Computed values

## tetragonal Sc2Mg3Ag2Au in P-4m2
r2SCAN results
average volume per atom: 19.4 A^3/atom